Simulation summary

1. C₁₆H₁₂NiO₁₂ (space group #2): r2SCAN+rVV10 electrons per atom (filled shells, O 2p) 4.7, band centre from the valence band top (filled shells, O 2p) -4.47 eV
2. ScTa₂S₄ (space group #44): DFT-r2SCAN mean Bader charge (Sc) 1.56 e, mean Bader charge (Ta) 1.58 e, mean Bader charge (S) -1.18 e